Simulation summary

Crystal; Symmetry; Case; Theory; Remark; Result
0.5 ML O(3-fold hollow)/Mo(110)-(2×1); -; "C atom (bonded to 2 H and 2 C; C-C 1.51 to 1.52 Å) of intact adsorbed BuSH, coverage 0.89 per nm²"; r2SCAN on r2SCAN+rVV10 geometries; at best metastable, as a reacted form is lower; "Q_Bader of C (ground state) 0.02 e; final-state Bader charge of C, including the core-hole charge -1.08 e; extra electrons in the adsorbate's Bader volumes with the core hole relative to the ground state (overestimate of charge transfer) 0.38"
the reaction MoO2I* → MoOI* + O* on Si-terminated hexagonal MoSi2(10-11); -; -; harmonic transition-state theory on RPBE//rev-vdW-DF2; no saddle, as the path falls straight to the products; "log₁₀ of the forward rate constant kf (s⁻¹) at 200 °C 2.4; log₁₀ of the forward rate constant kf (s⁻¹) at 300 °C 4.2; log₁₀ of the forward rate constant kf (s⁻¹) at 400 °C 5.4; log₁₀(k_−1/s⁻¹), reverse step, per site with θ = 1 for each reacting adsorbate, T = 300 °C 4.1"
(2×2)-O/Ru(0001) (0.25 ML, hcp hollow); -; "C atom (bonded to 2 H and 2 C; one of 2 alike) of intact adsorbed (benzene)(1,3-cyclohexadiene)ruthenium, coverage 0.99 per nm²"; r2SCAN on r2SCAN+rVV10 geometries; -; Q_Bader of C (ground state) 0.12 e
gaseous GaCl2(SMe); -; -; PBE0-D3(BJ); -; "permanent electric dipole moment 2.50 D; energy of the highest occupied molecular orbital -7.72 eV; computed E_LUMO − E_HOMO 6.14 eV; ZPE 109.8 kJ/mol; standard entropy S° at 298 K 385 J/(mol K); harmonic frequency of the mode with the highest IR intensity 445 cm-1"
Be-doped zinc-blende ZnO (16.7% of cations replaced); -; stress-free, one quasi-random Zn40Be8O48 cell; r2SCAN+rVV10; not checked against measurements; energy above the wurtzite phase 12.9 meV per formula unit
isolated neutral P–Pt atom pair; -; lowest electronic state found, head-on collision, by centre-of-mass energy; scalar-relativistic MP2; not checked against measurements; "r_min(E = 300 eV) 0.821 Å; r_min(E = 1000 eV) 0.584 Å"
HfO2/SiO2/Si0.75Ge0.25(001) (channel strained to Si); -; "Ge atom (bonded to 1 P at 2.36 Å, 2 Si at 2.38 Å and 1 Ge at 2.44 Å; bonded to the added P; 1.7 Å into the Si0.75Ge0.25 from the Si0.75Ge0.25/SiO2 interface at the channel's lower face) at a Si dangling bond (backed by two Ge and one O) with P in place of the Si (charge 0; 0.3 Å into the Si0.75Ge0.25 from the Si0.75Ge0.25/SiO2 interface at the channel's lower face) in a stack"; PBEsol ΔSCF on HSE06 geometries; "atoms' shifts narrowly missed their lab check; one small model of the interface; the alloy is an ordered stand-in"; "EB(Ge 2p, with defect) − EB(Ge 2p, same atom without defect) 0.12 eV; Ge 2p chemical shift due to initial-state effects, relative to the same atom in the defect-free system 0.13 eV; core-hole screening contribution to the Ge 2p shift with respect to the same atom in the absence of the defect -0.01 eV"
a-InGaZnO (In:Ga:Zn = 3:1:2); -; "H atom (neighbours Zn at 1.63 Å (which has 3 O), In at 2.10 Å (5 O); nearest O at 2.54 and 2.57 Å) at interstitial H (charge -1; as H on metal; nearest metals Zn at 1.6 Å, In at 2.1 Å, Zn at 2.6 Å, Zn at 2.7 Å and Zn at 3.1 Å)"; HSE06 on r2SCAN geometries; "such values missed their lab check, which had only other elements; a learned potential made the glass; usually not the lowest form at this charge"; "²H quadrupole coupling constant C_Q 0.058 MHz; quadrupolar asymmetry parameter ηQ 0.27"
LaPt2Ge2; P21/c; r2SCAN structure, axes b < c < a; HSE06 + Boltzmann transport with a constant relaxation time; "the same calculation in r2SCAN missed its lab check on Hall coefficients for a constant mean free path; so anisotropic that a polycrystal's value can lie far from the mean"; ordinary RH at 295 K (low-field limit, directional average, negative if electron-like) 0.309 ×10⁻¹⁰ m³/C
wurtzite AlN; P63mc; B on Al's site, in its lowest form at each charge; HSE06; not checked against measurements; "lowest principal elastic dipole moment at charge 0 (positive sign: defect expands the lattice) -14.1 eV; intermediate principal elastic dipole component, charge 0 (sign convention: positive = expansive) -14.1 eV; largest eigenvalue of the defect force-dipole tensor at charge 0 (positive when the defect expands the lattice) -12.7 eV"
Ga2O3 (amorphous); -; O atom (bonded to 3 Ga at 1.85 to 1.93 Å), defect-free, quenched sample 4; HSE06 on r2SCAN geometries; "such values missed their lab check; a learned potential made the glass"; ¹⁷O QCC (C_Q) 4.62 MHz
gas-phase ion-pair formation e⁻ + SiI(OMe)3 → SiI(OMe)2⁻ + OCH3⁺ (rearranged) + e⁻; -; -; ωB97M-V//ωB97X-D3(BJ); not checked against measurements; thermodynamic threshold energy at 0 K 9.79 eV
AlRu; Pm-3m; hydrogen trapped by the aluminum vacancy; PBEsol on rescaled r2SCAN geometries; "not checked against measurements; the lone vacancy reconstructs, with one Ru atom moved from its own site to a site of Al"; "log₁₀(N_vac/N_host) for a trapped H fraction of 0.5 at T = 100 °C -8.4; log₁₀(N_vac/N_host) for a trapped H fraction of 0.5 at T = 400 °C -4.7; log₁₀(N_vac/N_host) for a trapped H fraction of 0.5 at T = 800 °C -3.0"
HCN(ads) → CN(ads) + H(ads) on RhAl(110) with mixed Al/Rh termination; -; -; harmonic transition-state theory on optB88-vdW//rev-vdW-DF2; the same calculation in rev-vdW-DF2 missed its lab check on barriers; "log₁₀ of the forward rate constant kf (s⁻¹) at 200 °C 6.5; log₁₀ of the forward rate constant kf (s⁻¹) at 300 °C 7.9; log₁₀ of the forward rate constant kf (s⁻¹) at 400 °C 8.9; log₁₀(k_−1/s⁻¹), reverse step, per site with θ = 1 for each reacting adsorbate, T = 300 °C 4.6; log10 of the fraction of gas-phase collisions with the surface that lead to reaction at 300 °C 0.0"
a-InGaZnO (In:Ga:Zn = 1:3:2); -; "Ga atom (bonded to 4 O; 3.44 Å from the defect) at an O vacancy holding one H (charge -1; as H on metal; the missing O was bonded to 1 In, 1 Ga and 1 Zn; nearest metals Zn at 1.8 Å, In at 2.3 Å, Ga at 2.8 Å, Zn at 3.2 Å and Ga at 3.5 Å)"; r²SCAN; "not checked against measurements; a learned potential made the glass; metals trap two of the electrons, and in HSE06 such forms are almost never as stable as charge +1; includes a lasting rearrangement of the glass; without the cell's charged background, about 0.2 eV higher per unit of positive charge; with the core hole its sign may differ"; "Ga 1s XPS binding energy shift (initial-state approximation) referenced to the mean of all Ga sites in the defect-free film 0.55 eV; initial-state Ga 1s core-level binding energy shift relative to the same atom in the defect-free structure 0.21 eV"
amorphous In-Ga-Zn oxide (In:Ga:Zn = 3:1:1); -; "O atom (bonded to 3 In; 3.35 Å from the defect) at interstitial H (charge -1; as H on metal; nearest metals In at 2.0 Å, In at 2.0 Å, In at 2.8 Å, In at 2.9 Å and In at 3.0 Å)"; r²SCAN; "such values missed their lab check; a learned potential made the glass; usually not the lowest form at this charge; includes a lasting rearrangement of the glass"; "¹⁷O QCC (C_Q) 5.30 MHz; quadrupolar asymmetry parameter ηQ 0.33"